Relaxed structures from a DFT study of perovskite SrTiO3 with 4 Ba for Sr in 8 formula units; one quasi-random cell, (111) film at -2% biaxial strain

They can include metastable forms, forms that only their symmetry keeps from distorting, and reference structures, such as a clean host or a free molecule. Many lattices were held, and may come from another functional. Learned potentials proposed many of the starting structures, and made any amorphous part.

A crystal, started in the perovskite structure (BaSrTi2O6), relaxed in r2SCAN+rVV10 while clamped as a (111) film:
{"group": "Cc", "cell": {"a": 11.174, "b": 10.949, "c": 7.825, "beta": 91.66}, "sites": [["Ba", "4a", 0.2472, 0.2499, 0.5004], ["Ba", "4a", 0.4968, 0, 0.5007], ["O", "4a", 0.0022, 0.2458, 0.9969], ["O", "4a", 0.1231, 0.123, 0.7484], ["O", "4a", 0.1237, 0.1235, 0.2444], ["O", "4a", 0.1275, 0.3739, 0.2453], ["O", "4a", 0.128, 0.3731, 0.7505], ["O", "4a", 0.2463, 0.0024, 0.9971], ["O", "4a", 0.2544, 0.4972, 0.9968], ["O", "4a", 0.3732, 0.1276, 0.2449], ["O", "4a", 0.3735, 0.1275, 0.7498], ["O", "4a", 0.377, 0.3768, 0.2461], ["O", "4a", 0.3784, 0.3781, 0.7477], ["O", "4a", 0.4985, 0.2548, 0.997], ["Sr", "4a", 0.2451, 0.2496, 0.0027], ["Sr", "4a", 0.4958, 0.4999, 0.5023], ["Ti", "4a", 0.2423, 0.0002, 0.7523], ["Ti", "4a", 0.2459, 0.4997, 0.755], ["Ti", "4a", 0.494, 0.2531, 0.7539], ["Ti", "4a", 0.4941, 0.2531, 0.2533]]}

A crystal, started in the perovskite structure (BaSrTi2O6), relaxed in LDA while clamped as a (111) film:
{"group": "C2/c", "cell": {"a": 11.047, "b": 10.813, "c": 7.732, "beta": 91.75}, "sites": [["Ba", "4a", 0, 0, 0], ["Ba", "4d", 0.25, 0.25, 0.5], ["O", "8f", 0.0018, 0.2542, 0], ["O", "8f", 0.1227, 0.3773, 0.2486], ["O", "8f", 0.1232, 0.3768, 0.7511], ["O", "8f", 0.1269, 0.1267, 0.2478], ["O", "8f", 0.1273, 0.1272, 0.7526], ["O", "8f", 0.2461, 0.4974, 0.0001], ["Sr", "4b", 0, 0.5, 0], ["Sr", "4c", 0.25, 0.25, 0], ["Ti", "4e", 0, 0.2531, 0.25], ["Ti", "4e", 0, 0.2532, 0.75], ["Ti", "8f", 0.2487, 0.4999, 0.2482]]}

A crystal, started in the perovskite structure (BaSrTi2O6), loosely relaxed in PBEsol while clamped as a (111) film:
{"group": "Cc", "cell": {"a": 11.156, "b": 10.924, "c": 7.81, "beta": 91.72}, "sites": [["Ba", "4a", 0.2485, 0.2498, 0.5008], ["Ba", "4a", 0.4981, 0, 0.001], ["O", "4a", 0.0007, 0.2454, 0.4971], ["O", "4a", 0.0039, 0.2462, 0.997], ["O", "4a", 0.125, 0.1232, 0.7481], ["O", "4a", 0.1259, 0.124, 0.244], ["O", "4a", 0.129, 0.3739, 0.2455], ["O", "4a", 0.1295, 0.373, 0.7501], ["O", "4a", 0.2487, 0.0021, 0.9971], ["O", "4a", 0.2559, 0.4973, 0.9971], ["O", "4a", 0.3752, 0.1273, 0.2449], ["O", "4a", 0.3754, 0.1272, 0.7493], ["O", "4a", 0.3785, 0.3768, 0.2463], ["O", "4a", 0.3801, 0.3783, 0.7472], ["Sr", "4a", 0.2458, 0.2494, 0.0037], ["Sr", "4a", 0.4967, 0.4999, 0.5032], ["Ti", "4a", 0.2438, 0.0002, 0.7527], ["Ti", "4a", 0.2471, 0.4996, 0.7553], ["Ti", "4a", 0.4953, 0.2529, 0.7543], ["Ti", "4a", 0.4954, 0.2529, 0.2537]]}
